Q: What does DD-RSH-CAM give for the Br(Se) defect in GeAsSe in Pnna (remark: a further charge may be stable; this method missed its lab check)?
A: The highest stable charge is 1 e and the lowest stable charge is -1 e.

Task: estimate the DD-PBE0 on r²SCAN geometries result for an extra Na atom in hydrogenated amorphous silicon, with 10% H (Fermi level at mid-gap) (remark: not checked against measurements; a learned potential made the glass).
Answer: most stable charge state 1 e

Q: What does r²SCAN+rVV10 give for Mo grown pseudomorphically on Re(0001) (1 ML)?
A: The work function is 5.15 eV, the shortest distance from the first layer to substrate Re is 2.76 Å, the Bader charge per atom of the first layer is 0.13 e, the magnitude of the top layer's Hirshfeld spin moment per atom is 0.00 μB and the top layer's d-band centre relative to the Fermi level is 0.09 eV.

Task: estimate the r²SCAN+rVV10//rev-vdW-DF2 result for the elementary step CCHCHCHCCHCHC* → CHCHCHC* + CCHCHC* on Rh(111) at an I precoverage of 3.0 nm⁻² (cell cross-section 1.01 nm^2) (remark: the same calculation in rev-vdW-DF2 missed its lab check on clean surfaces' barriers; the slab's lower magnetic state isn't used).
Answer: activation barrier from the adsorbed reactant 1.26 eV, reverse activation barrier from the separately adsorbed products 1.55 eV and energy of the transition state less that on the clean surface, both relative to the gas 0.69 eV

Q: What does LAK on r²SCAN geometries give for an O atom (bonded to 3 In and 1 Ga; 3.79 Å from the defect) at interstitial H (charge -1; as H on metal; nearest metals In at 1.8 Å, In at 1.9 Å, Ga at 2.7 Å, Ga at 3.2 Å and In at 3.4 Å) in a-In–Ga–Zn–O with cation ratio In:Ga:Zn = 2:2:1 (remark: such values missed their lab check; a learned potential made the glass; usually not the lowest form at this charge)?
A: The quadrupole coupling C_Q of ¹⁷O is -3.17 MHz.

Q: What does r²SCAN-D4//ωB97X-D3(BJ) give for electron-impact dissociative attachment of HOCl gas forming OH and Cl⁻ (remark: not checked against measurements)?
A: The thermochemical threshold energy at 0 K is -1.29 eV.

Q: What does rev-vdW-DF2 give for an adlayer of CO on Si-terminated MnP-type RhSi(011) (axes b < a < c) (1.58 nm² cell) (remark: not checked against measurements)?
A: The mean adsorption energy per adsorbate (negative if bound) (0.6 per nm²) is -1.28 eV, the mean adsorption energy per adsorbate (negative if bound) (2.5 per nm²) is -1.23 eV, the mean adsorption energy per adsorbate (negative if bound) (5.1 per nm²) is -1.24 eV, the mean adsorption energy per adsorbate (negative if bound) (10.1 per nm²) is -0.96 eV, the mean adsorption energy per adsorbate (negative if bound) (10.7 per nm²) is -0.90 eV and the mean adsorption energy per adsorbate (negative if bound) (11.4 per nm²) is -0.83 eV.

Task: estimate the r²SCAN+rVV10 result for C₂H₆ on β-Si₃N₄(0001) with 6.0 F and 6.0 NH per nm² (molecular adsorption, coverage 0.67 nm⁻²).
Answer: shortest nonbonded distance from adsorbate H to surface H 2.13 Å, largest change in C-H bond length on adsorption 0.004 Å and largest change in C-C bond length on adsorption 0.001 Å